Calculated properties

formula; space group; case; theory; remark; formation energy [eV]
Cd5S3Se2; Cm; neutral Cd vacancy (site 1 of 5), 30-atom cell, from the pure elements; GGA-PBE; doubtful; 3.78
ordered Ge0.5Si2.5N4; Pm; Kr(i)^×, 28-atom cell, chemical potentials of the pure elements; r²SCAN; -; 4.96
ordered W0.5Mo0.5SeTe; P3m1; V(Se)^× (next to 3 Mo), 24-atom cell, chemical potentials of the pure elements; rev-vdW-DF2; -; 3.30
α-rhodium(III) oxide; -; V(O)^×, 40-atom simulation cell, Rh-rich chemical potentials; GGA-PBEsol; doubtful: it includes the strain energy of another functional's geometry; 1.90
As2 C1 Ca2 Y2; P-6m2; Ca(Y)^× (3-fold site), 28-atom cell, chemical potentials of the pure elements; GGA-PBEsol; -; 1.10
ordered Hf0.8Zr0.2C; C2/m; Hf(i)^×, 30-atom cell, chemical potentials of the pure elements; r²SCAN; -; 10.45
molybdenum mononitride; P6_3/mmc; V(Mo)^× (site 1 of 2), 32-atom simulation cell, N-rich chemical potentials; LDA; doubtful: it includes the strain energy of another functional's geometry; 0.38
In2PAs; Pm; neutral In-on-P antisite (site 3 of 3), 24-atom cell, from the pure elements; GGA-PBEsol; -; 2.04